Computed values

| Compound | Case | Theory | Remark | Attacked-Sn Bader charge [e] | Bader charge on the leaving O atom [e] | Bader charge on the Br atom of the molecule [e] | net atomic charge of the transferred H from Bader analysis [e] |
|---|---|---|---|---|---|---|---|
| a-SnO₂ | reaction Sn-O + HBr → Sn-Br + H-O of one molecule with one Sn-O bond, in the product state for one representative 2.05 Å Sn–O bond, attacked Sn initially coordinated by 6 O, leaving O by 3 Sn at 102° and 130° to that bond | r2SCAN+rVV10 | a learned potential made the glass; other bonds change too | 2.48 | -1.33 | -0.54 | 0.65 |